Calculated properties

Task: estimate the optB88-vdW//rev-vdW-DF2 result for the reaction 2 CoH(PF3)4(g) + 9 Al(CH3)3(g) + 7/2 H2(g) → Co2Al9(s) + 8 PF3(g) + 18 CH3(g) + 9 CH4(g) (remark: this method missed its lab check, putting depositions too far uphill).
Answer: ZPE-uncorrected reaction energy (electronic energies only) 27.23 eV, reaction free energy at 200 °C with each gas at 1 bar 13.33 eV, reaction free energy at 300 °C with each gas at 1 bar 10.71 eV and reaction free energy at 400 °C with each gas at 1 bar 8.16 eV

Q: What does RPBE give for Si-site Cl at the symmetric tilt grain boundary with (114) boundary plane and [1-10] tilt axis in C11b WSi2 (one solute per 0.82 nm² of boundary area) (remark: not checked against measurements)?
A: The Rice-Wang change in cleavage work per impurity atom (negative when embrittling), impurity left in place on cleavage is -2.97 eV.